Computed values

compound	system	functional	remark	result
amorphous Ga2O3	O atom (neighbours Ga at 1.85 Å (which has 4 O), Ga at 1.91 Å (5 O), Ga at 1.96 Å (5 O); 2.31 Å from the defect) at an O vacancy (charge +2; the missing O was bonded to 4 Ga; nearest metals Ga at 2.1 Å, Ga at 2.2 Å, Ga at 2.3 Å, Ga at 2.5 Å and Ga at 3.4 Å), 1 eV broadening, energy scale calibrated to ZnO's measured peak	LAK with a full core hole on r²SCAN geometries	not checked against measurements; a learned potential made the glass	O K-edge absorption intensity at the top of peak 1 of 4 (as a cross section) 1.13 Mb; O K-edge XANES peak height (absolute cross section, 2nd of 4 peaks) 1.01 Mb; O K-edge XANES intensity at the top of peak 3 of 4 (as a cross section) 0.74 Mb; cross section at the 4th of 4 maxima in the O K-edge XANES 0.62 Mb
amorphous gallium zinc oxide with an atomic Ga:Zn ratio of 1:5	O atom (neighbours Ga at 1.84 Å (which has 3 O), Zn at 1.98 Å (4 O), Zn at 2.01 Å (4 O), Zn at 2.26 Å (5 O); 2.86 Å from the defect) at an O vacancy (charge 0; the missing O was bonded to 2 Ga and 1 Zn; nearest metals Ga at 1.4 Å, Ga at 1.6 Å, Zn at 1.7 Å, Zn at 3.3 Å and Zn at 3.4 Å), 1 eV line broadening, absolute energy scale set by the measured peak of ZnO	r²SCAN with a full core hole	not checked against measurements; a learned potential made the glass	O K-edge absorption intensity at the top of peak 1 of 2 (as a cross section) 0.93 Mb; O K-edge XANES peak height (absolute cross section, 2nd of 2 peaks) 1.08 Mb
amorphous Ga-Zn oxide (Ga:Zn = 1:1)	O atom (neighbours Ga at 1.90 Å (which has 4 O), Ga at 1.97 Å (5 O), Zn at 2.01 Å (4 O), Zn at 2.12 Å (5 O)), defect-free, quenched sample 2, rearranged to a lower form, 1 eV broadening, energy scale calibrated to ZnO's measured peak	r²SCAN with half a core hole	not checked against measurements; a learned potential made the glass	O K-edge absorption intensity at the top of peak 1 of 3 (as a cross section) 1.23 Mb; O K-edge XANES peak height (absolute cross section, 2nd of 3 peaks) 1.39 Mb; O K-edge XANES intensity at the top of peak 3 of 3 (as a cross section) 0.52 Mb
a-InGaZnO₄ (low density, 4.75 g/cc)	O atom (neighbours Ga at 1.90 Å (which has 4 O), Zn at 1.97 Å (4 O), In at 2.16 Å (5 O), In at 2.42 Å (5 O)), pristine structure from quench run 5, 1 eV line broadening, absolute energy scale set by the measured peak of ZnO	LAK with a full core hole on r²SCAN geometries	not checked against measurements; a learned potential made the glass	O K-edge absorption intensity at the top of peak 1 of 3 (as a cross section) 0.93 Mb; O K-edge XANES peak height (absolute cross section, 2nd of 3 peaks) 0.82 Mb; O K-edge XANES intensity at the top of peak 3 of 3 (as a cross section) 0.64 Mb
amorphous indium zinc oxide with an atomic In:Zn ratio of 1:5	O atom (neighbours Zn at 1.94 Å (which has 4 O), Zn at 1.94 Å (4 O), In at 2.06 Å (5 O)), pristine structure from quench run 6, 1 eV line broadening, absolute energy scale set by the measured peak of ZnO	r²SCAN with a full core hole	not checked against measurements; a learned potential made the glass	absorption cross-section at the only O K-edge peak 1.02 Mb
amorphous indium gallium oxide with an atomic In:Ga ratio of 1:5	O atom (neighbours Ga at 1.84 Å (which has 4 O), Ga at 1.84 Å (4 O), In at 2.26 Å (6 O)), pristine structure from quench run 3, 1 eV line broadening, absolute energy scale set by the measured peak of ZnO	r²SCAN with half a core hole	not checked against measurements; a learned potential made the glass	O K-edge absorption intensity at the top of peak 1 of 2 (as a cross section) 1.10 Mb; O K-edge XANES peak height (absolute cross section, 2nd of 2 peaks) 1.14 Mb
non-crystalline In–Ga–Zn oxide with [In]:[Ga]:[Zn] = 2:1:3	O atom (neighbours Ga at 1.84 Å (which has 4 O), Zn at 2.00 Å (5 O), Zn at 2.05 Å (4 O), Ga at 2.14 Å (5 O)), pristine structure from quench run 7, 1 eV line broadening, absolute energy scale set by the measured peak of ZnO	LAK with a full core hole on r²SCAN geometries	not checked against measurements; a learned potential made the glass	O K-edge absorption intensity at the top of peak 1 of 2 (as a cross section) 0.73 Mb; O K-edge XANES peak height (absolute cross section, 2nd of 2 peaks) 1.01 Mb
amorphous indium zinc oxide with an atomic In:Zn ratio of 1:2	O atom (of a hydroxyl; neighbours Zn at 1.99 Å (which has 4 O), Zn at 2.13 Å (4 O), In at 2.29 Å (6 O); H at 0.989 Å; 0.99 Å from the defect) at interstitial H (charge +1; as a hydroxyl; nearest metals Zn at 2.5 Å, Zn at 2.5 Å, In at 2.7 Å, In at 2.9 Å and Zn at 3.1 Å), 1 eV line broadening, absolute energy scale set by the measured peak of ZnO	r²SCAN with a full core hole	not checked against measurements; a learned potential made the glass; includes a lasting rearrangement of the glass	O K-edge absorption intensity at the top of peak 1 of 3 (as a cross section) 0.90 Mb; O K-edge XANES peak height (absolute cross section, 2nd of 3 peaks) 1.59 Mb; O K-edge XANES intensity at the top of peak 3 of 3 (as a cross section) 0.44 Mb
amorphous gallium zinc oxide with an atomic Ga:Zn ratio of 1:2	O atom (neighbours Zn at 1.97 Å (which has 4 O), Zn at 1.97 Å (4 O), Zn at 1.98 Å (4 O), Zn at 2.25 Å (4 O); 2.31 Å from the defect) at an O vacancy (charge 0; the missing O was bonded to 4 Zn; nearest metals Zn at 1.7 Å, Zn at 1.8 Å, Zn at 2.0 Å, Zn at 3.1 Å and Zn at 3.3 Å), 1 eV line broadening, absolute energy scale set by the measured peak of ZnO	r²SCAN with a full core hole	not checked against measurements; a learned potential made the glass	O K-edge absorption intensity at the top of peak 1 of 2 (as a cross section) 1.02 Mb; O K-edge XANES peak height (absolute cross section, 2nd of 2 peaks) 0.60 Mb
non-crystalline In–Ga–Zn oxide with [In]:[Ga]:[Zn] = 1:2:1	O atom (neighbours Ga at 1.85 Å (which has 4 O), Ga at 1.86 Å (4 O), In at 2.16 Å (6 O)), pristine structure from quench run 7, 1 eV line broadening, absolute energy scale set by the measured peak of ZnO	r²SCAN with a full core hole	not checked against measurements; a learned potential made the glass	O K-edge absorption intensity at the top of peak 1 of 2 (as a cross section) 1.05 Mb; O K-edge XANES peak height (absolute cross section, 2nd of 2 peaks) 1.07 Mb
amorphous indium gallium oxide with an atomic In:Ga ratio of 2:1	O atom (neighbours Ga at 2.01 Å (which has 5 O), In at 2.14 Å (5 O), In at 2.15 Å (6 O), In at 2.37 Å (6 O)), pristine structure from quench run 4, 1 eV line broadening, absolute energy scale set by the measured peak of ZnO	LAK with a full core hole on r²SCAN geometries	not checked against measurements; a learned potential made the glass	O K-edge absorption intensity at the top of peak 1 of 3 (as a cross section) 1.10 Mb; O K-edge XANES peak height (absolute cross section, 2nd of 3 peaks) 0.60 Mb; O K-edge XANES intensity at the top of peak 3 of 3 (as a cross section) 0.76 Mb
non-crystalline In–Ga–Zn oxide with [In]:[Ga]:[Zn] = 1:1:2	O atom (neighbours Ga at 1.83 Å (which has 4 O), Zn at 2.07 Å (4 O), In at 2.16 Å (6 O), In at 2.29 Å (6 O)), pristine structure from quench run 8, 1 eV line broadening, absolute energy scale set by the measured peak of ZnO	r²SCAN with half a core hole	not checked against measurements; a learned potential made the glass	O K-edge absorption intensity at the top of peak 1 of 4 (as a cross section) 0.98 Mb; O K-edge XANES peak height (absolute cross section, 2nd of 4 peaks) 1.61 Mb; O K-edge XANES intensity at the top of peak 3 of 4 (as a cross section) 0.82 Mb; cross section at the 4th of 4 maxima in the O K-edge XANES 0.38 Mb
amorphous indium zinc oxide with an atomic In:Zn ratio of 2:1	O atom (neighbours Zn at 1.97 Å (which has 4 O), Zn at 2.00 Å (4 O), In at 2.16 Å (6 O), In at 2.41 Å (5 O)), pristine structure from quench run 5, 1 eV line broadening, absolute energy scale set by the measured peak of ZnO	LAK with a full core hole on r²SCAN geometries	not checked against measurements; a learned potential made the glass	O K-edge absorption intensity at the top of peak 1 of 3 (as a cross section) 0.80 Mb; O K-edge XANES peak height (absolute cross section, 2nd of 3 peaks) 0.96 Mb; O K-edge XANES intensity at the top of peak 3 of 3 (as a cross section) 0.34 Mb
amorphous indium zinc oxide with an atomic In:Zn ratio of 1:3	O atom (neighbours Zn at 1.90 Å (which has 4 O), Zn at 1.92 Å (4 O), Zn at 2.01 Å (4 O), Zn at 2.06 Å (5 O)), pristine structure from quench run 5, 1 eV line broadening, absolute energy scale set by the measured peak of ZnO	r²SCAN with half a core hole	not checked against measurements; a learned potential made the glass	O K-edge absorption intensity at the top of peak 1 of 3 (as a cross section) 1.27 Mb; O K-edge XANES peak height (absolute cross section, 2nd of 3 peaks) 0.69 Mb; O K-edge XANES intensity at the top of peak 3 of 3 (as a cross section) 0.61 Mb
amorphous Ga-Zn oxide (Ga:Zn = 2:1)	O atom (of a hydroxyl; neighbours Ga at 1.89 Å (which has 4 O), Ga at 1.89 Å (4 O); H at 1.048 Å; 1.05 Å from the defect) at interstitial H (charge +1; as a hydroxyl; nearest metals Ga at 2.2 Å, Ga at 2.3 Å, Ga at 2.6 Å, Ga at 2.8 Å and Ga at 3.4 Å), 1 eV broadening, energy scale calibrated to ZnO's measured peak	r²SCAN with a full core hole	not checked against measurements; a learned potential made the glass	O K-edge absorption intensity at the top of peak 1 of 2 (as a cross section) 1.19 Mb; O K-edge XANES peak height (absolute cross section, 2nd of 2 peaks) 1.20 Mb
amorphous indium gallium oxide with an atomic In:Ga ratio of 1:2	O atom (neighbours Ga at 1.84 Å (which has 4 O), Ga at 1.92 Å (5 O), Ga at 1.98 Å (6 O)), pristine structure from quench run 4, 1 eV line broadening, absolute energy scale set by the measured peak of ZnO	r²SCAN with half a core hole	not checked against measurements; a learned potential made the glass	O K-edge absorption intensity at the top of peak 1 of 3 (as a cross section) 1.18 Mb; O K-edge XANES peak height (absolute cross section, 2nd of 3 peaks) 0.90 Mb; O K-edge XANES intensity at the top of peak 3 of 3 (as a cross section) 0.56 Mb
non-crystalline In–Ga–Zn oxide with [In]:[Ga]:[Zn] = 3:2:1	O atom (neighbours Ga at 1.80 Å (which has 4 O), Ga at 1.89 Å (3 O), Zn at 1.94 Å (4 O); 3.0 Å from the defect) at an O vacancy (charge 0; the missing O was bonded to 1 In, 1 Ga and 1 Zn; nearest metals Zn at 1.5 Å, Ga at 1.7 Å, In at 2.5 Å, In at 3.1 Å and Ga at 3.4 Å), 1 eV line broadening, absolute energy scale set by the measured peak of ZnO	r²SCAN with half a core hole	not checked against measurements; a learned potential made the glass	absorption cross-section at the only O K-edge peak 1.14 Mb
non-crystalline In–Ga–Zn oxide with [In]:[Ga]:[Zn] = 1:3:2	O atom (neighbours Ga at 1.83 Å (which has 4 O), Ga at 1.89 Å (4 O), Zn at 2.18 Å (5 O), In at 2.50 Å (6 O); 3.86 Å from the defect) at an O vacancy (charge +2; the missing O was bonded to 3 Ga; nearest metals Ga at 1.9 Å, Ga at 2.1 Å, Ga at 2.4 Å, Ga at 3.3 Å and Ga at 3.3 Å), 1 eV line broadening, absolute energy scale set by the measured peak of ZnO	r²SCAN with half a core hole	not checked against measurements; a learned potential made the glass; includes a lasting rearrangement of the glass	O K-edge absorption intensity at the top of peak 1 of 3 (as a cross section) 1.11 Mb; O K-edge XANES peak height (absolute cross section, 2nd of 3 peaks) 1.12 Mb; O K-edge XANES intensity at the top of peak 3 of 3 (as a cross section) 0.94 Mb
amorphous indium gallium oxide with an atomic In:Ga ratio of 3:1	mean spectrum of 8 random O atoms, pristine structure from quench run 6, 1 eV line broadening, absolute energy scale set by the measured peak of ZnO	LAK with a full core hole on r²SCAN geometries	not checked against measurements; a learned potential made the glass	O K-edge absorption intensity at the top of peak 1 of 2 (as a cross section) 0.89 Mb; O K-edge XANES peak height (absolute cross section, 2nd of 2 peaks) 0.69 Mb
amorphous In-Ga-Zn oxide (In:Ga:Zn = 1:3:6)	O atom (neighbours Ga at 1.90 Å (which has 4 O), Zn at 1.97 Å (4 O), Zn at 2.02 Å (4 O), Zn at 2.09 Å (4 O); 1.88 Å from the defect) at an O vacancy (charge +2; the missing O was bonded to 1 Ga and 2 Zn; nearest metals Zn at 1.8 Å, Ga at 2.4 Å, Zn at 2.5 Å, Zn at 2.7 Å and Ga at 2.8 Å), 1 eV broadening, energy scale calibrated to ZnO's measured peak	LAK with a full core hole on r²SCAN geometries	not checked against measurements; a learned potential made the glass; includes a lasting rearrangement of the glass	O K-edge absorption intensity at the top of peak 1 of 3 (as a cross section) 1.26 Mb; O K-edge XANES peak height (absolute cross section, 2nd of 3 peaks) 0.65 Mb; O K-edge XANES intensity at the top of peak 3 of 3 (as a cross section) 0.34 Mb
non-crystalline In–Ga–Zn oxide with [In]:[Ga]:[Zn] = 2:3:1	O atom (neighbours Ga at 1.86 Å (which has 5 O), Ga at 1.87 Å (4 O), Ga at 1.93 Å (5 O)), pristine structure from quench run 4, 1 eV line broadening, absolute energy scale set by the measured peak of ZnO	r²SCAN with a full core hole	not checked against measurements; a learned potential made the glass	O K-edge absorption intensity at the top of peak 1 of 2 (as a cross section) 1.42 Mb; O K-edge XANES peak height (absolute cross section, 2nd of 2 peaks) 0.40 Mb
glassy In₂O₃	O atom (neighbours In at 2.13 Å (which has 5 O), In at 2.13 Å (5 O), In at 2.26 Å (6 O), In at 2.27 Å (6 O)), pristine structure from quench run 5, 1 eV line broadening, absolute energy scale set by the measured peak of ZnO	r²SCAN with half a core hole	not checked against measurements; a learned potential made the glass	O K-edge absorption intensity at the top of peak 1 of 2 (as a cross section) 1.32 Mb; O K-edge XANES peak height (absolute cross section, 2nd of 2 peaks) 0.89 Mb
amorphous Ga-Zn oxide (Ga:Zn = 5:1)	O atom (neighbours Ga at 1.86 Å (which has 4 O), Ga at 1.86 Å (4 O), Ga at 1.95 Å (5 O)), defect-free, quenched sample 4, rearranged to a lower form, 1 eV broadening, energy scale calibrated to ZnO's measured peak	r²SCAN with a full core hole	not checked against measurements; a learned potential made the glass	O K-edge absorption intensity at the top of peak 1 of 4 (as a cross section) 1.11 Mb; O K-edge XANES peak height (absolute cross section, 2nd of 4 peaks) 0.96 Mb; O K-edge XANES intensity at the top of peak 3 of 4 (as a cross section) 0.99 Mb; cross section at the 4th of 4 maxima in the O K-edge XANES 0.41 Mb
non-crystalline In–Ga–Zn oxide with [In]:[Ga]:[Zn] = 4:1:1	O atom (of a hydroxyl; neighbours Ga at 2.12 Å (which has 5 O), In at 2.19 Å (6 O), In at 2.29 Å (6 O); H at 0.986 Å; 0.99 Å from the defect) at interstitial H (charge +1; as a hydroxyl; nearest metals Ga at 2.7 Å, Ga at 2.7 Å, In at 2.8 Å, In at 2.8 Å and In at 3.0 Å), 1 eV line broadening, absolute energy scale set by the measured peak of ZnO	LAK with a full core hole on r²SCAN geometries	not checked against measurements; a learned potential made the glass	O K-edge absorption intensity at the top of peak 1 of 2 (as a cross section) 0.81 Mb; O K-edge XANES peak height (absolute cross section, 2nd of 2 peaks) 1.19 Mb